Simulation summary

Sr2RhIrSi2 [P-4m2] / r2SCAN+rVV10 / calculated monolayer bandgap Eg: 0.00 eV
Ba3GaO(100) [No. 62], outermost layer Ba, subsurface BaGaO / r2SCAN+rVV10 / surface energy γ: 0.54 J m⁻²
stannite CuZn2InS4 [I-42m], S vacancy, in the growth that favours it most / r2SCAN with HSE06 band edges (remark: further charges may be stable) / formation energy ΔEf with the Fermi level at the center of the bandgap: 1.80 eV
Sr3Au2 [No. 148], Sr diffusion via vacancies, path: the easiest that leads in all three directions / r2SCAN on a learned potential's paths / migration energy for three-dimensional diffusion: 1.09 eV
wurtzite aluminum nitride, migration of the P interstitial, -1 charge state / r²SCAN (remark: this method missed its lab check) / migration barrier in all three dimensions: 1.42 eV
orthorhombic Y2W3O12 [Pbcn], (010) surface, ending in 2 O over 2 O, W and 2 W, from the bulk band edges / HSE / IP: 10.82 eV
PuGa2 [No. 191] / r²SCAN / NN Ga–Ga separation: 2.61 Å / nearest-neighbour Pu–Ga distance: 3.13 Å
KLi4NbO5 [P-1], Ti on Nb's site / r2SCAN with HSE06 band edges / acceptor level (-/0) above Ev: 1.38 eV / acceptor level (-/0) below Ec: 4.21 eV
Zr8N7(100) [No. 12], outermost layer 4 Zr, subsurface 4 N / r²SCAN / vacuum work function: 4.49 eV
β-silicon nitride, O(i)–Si(N) center / HSE (remark: Si_N–O_i(+3) can rearrange into a lower defect; the host may rearrange around Si_N–O_i(+3); Si_N–O_i(+1) can rearrange into a lower defect; the host may rearrange around Si_N–O_i(+1); Si_N–O_i can rearrange into a lower defect) / transition level (+/3+) above Ev: 1.04 eV / transition level (+/3+) below Ec: 4.74 eV
wurtzite AlSb [P63mc], (21-30) surface, ending in AlSb over AlSb, from the bulk band edges / HSE / IP: 5.07 eV; vs experiment: AlSb (phase not stated): ionisation energy 5.22 eV (photothreshold)
Zn2SnSiAs4(101) [No. 82], outermost layer half a layer of Zn, subsurface As, from the bulk band edges / r²SCAN / electron affinity: 4.04 eV